Computed values

Q: What does r2SCAN (Freysoldt) give for Sc–V$_O$ pair (threefold O site) in polar-phase HfO$_2$ for Δμ(O) = −3.8 eV?
A: The E$_{relax}$ for the first trapped electron is 1.00 eV, the optical trap energy of the first electron is 2.86 eV and the E$_b$ is 0.860 eV.